Calculated properties

clean Ru(0001), surface Ru atom (bonded to 9 Ru, and to C and W of the adsorbate; level with the adsorbate-free surface's top heavy atom; one of 2 alike) beside reacted W(CO)6 (split into C5O5W (on Ru) and CO (on Ru)), 0.99 nm⁻² coverage by r2SCAN+rVV10 (remark: other products may be lower) => minimum Ru–Ru bond length 2.58 Å, largest bond length d(Ru–Ru) 2.75 Å, surface–adsorbate Ru–C bond length 2.06 Å, surface–adsorbate Ru–W bond length 2.64 Å